DFT results

Formula & Symmetry & System & Theory & Remark & Result \\
\hline
tetragonal Ti$_2$Cu$_3$ (1 0 1) & No. 129 & TiCu-terminated, with TiCu and 2 Cu beneath & DFT-r2SCAN & - & atom-projected moment m of the Ti atoms closest to the surface 1.19 Bohr magnetons \\
double perovskite Ba₂CoMoO₆ (100) & - & terminated by half a plane of Ba over O & r2SCAN+U & - & atom-projected moment m of the Co atoms closest to the surface 2.53 Bohr magnetons \\
ZnNiP4O12 & C2/c & (100) surface, ending in O (out of PO) over half a plane of Ni, O, P (out of PO) and O & r2SCAN+U & - & atom-projected moment m of the Ni atoms closest to the surface 1.59 Bohr magnetons \\
monoclinic NiV$_2$O$_6$·4H$_2$O (1 0 0) & No. 15 & O-terminated, with VH beneath & r2SCAN+U & - & atom-projected moment m of the Ni atoms closest to the surface 1.70 Bohr magnetons \\
monoclinic Y$_3$VO$_5$(OH)$_3$ (1 2 $\bar{1}$) & No. 11 & terminated by H (out of O$_3$H$_2$), with OH, O$_3$H (out of O$_3$H$_2$) and VO beneath & r2SCAN+U & - & atom-projected moment m of the V atoms closest to the surface 0.71 Bohr magnetons \\
rhombohedral FeGa (11$\bar{2}$0) & No. 166 & terminated by 2 Ga, with Fe$_2$Ga$_2$ beneath & DFT-r2SCAN & - & atom-projected moment m of the Fe atoms closest to the surface 2.90 Bohr magnetons \\
LiCa3OsO6 & R-3c & (01-12) surface, ending in half a plane of LiCa over O & DFT-r2SCAN & - & atom-projected moment m of the Os atoms closest to the surface 1.26 Bohr magnetons \\
austenitic Ni$_2$MnGa (1 1 0) & - & Ni$_2$MnGa-terminated, with Ni$_2$MnGa beneath & DFT-r2SCAN & - & atom-projected moment m of the Ni atoms closest to the surface 0.49 Bohr magnetons; atom-projected moment m of the Mn atoms closest to the surface 4.01 Bohr magnetons \\
orthorhombic MnTiSb$_2$O$_8$ (1 3 0) & No. 65 & terminated by a half-occupied layer of Sb, with 2 O beneath & r2SCAN+U & - & atom-projected moment m of the Mn atoms closest to the surface 3.42 Bohr magnetons \\
orthorhombic Ba$_2$FeNi$_2$N$_2$ (0 0 1) & No. 64 & terminated by a half-occupied layer of Fe, with Ba beneath & DFT-r2SCAN & - & atom-projected moment m of the Fe atoms closest to the surface 2.68 Bohr magnetons; atom-projected moment m of the Ni atoms closest to the surface 0.43 Bohr magnetons \\
rhombohedral Mn$_3$TeS$_8$ (0001) & No. 166 & terminated by 4 S, with Mn$_3$Te beneath & r2SCAN+rVV10 & - & atom-projected moment m of the Mn atoms closest to the surface 3.11 Bohr magnetons \\
hexagonal La$_3$MnGaS$_7$ (10$\bar{1}$0) & No. 173 & terminated by a half-occupied layer of Mn, with S beneath & DFT-r2SCAN & - & atom-projected moment m of the Mn atoms closest to the surface 3.96 Bohr magnetons \\
rhombohedral CoSn(BO$_3$)$_2$ (10$\bar{1}$4) & No. 148 & terminated by 2 O, with CoSnB$_2$O$_2$ beneath & r2SCAN+U & - & atom-projected moment m of the Co atoms closest to the surface 2.55 Bohr magnetons \\
tetragonal Dy$_2$Mo$_2$O$_7$ (1 0 0) & No. 88 & terminated by a half-occupied layer of O, with a half-occupied layer of DyMo, a half-occupied layer of O and DyMoO$_3$ beneath & r2SCAN+U & 4f moments left out & atom-projected moment m of the Mo atoms closest to the surface 1.09 Bohr magnetons \\
orthorhombic Ba$_2$TaO$_5$ (1 0 1) & No. 62 & terminated by 2 O, with Ba beneath & DFT-r2SCAN & - & atom-projected moment m of the O atoms closest to the surface 0.02 Bohr magnetons \\
hexagonal Sc$_2$In (10$\bar{1}$0) & No. 194 & ScIn-terminated, with 2 Sc beneath & DFT-r2SCAN & - & atom-projected moment m of the Sc atoms closest to the surface 0.03 Bohr magnetons \\